Computed values

According to DFT-PBE, tetragonal TiSmSi (P4/nmm) has a bulk modulus B_0 of 82 GPa.

According to DFT-r2SCAN, KZn4TlSb4 (I4) has a formation energy per atom of -0.18 eV/atom.

According to DFT-HSE06, LuHO (P42/mmc) has a calculated electronic band gap of 3.92 eV.

According to r2SCAN+rVV10, triclinic BrF2 (P1) has a calculated density of 3.59 g/cm^3 and a cohesive energy E_c of 1.89 eV/atom.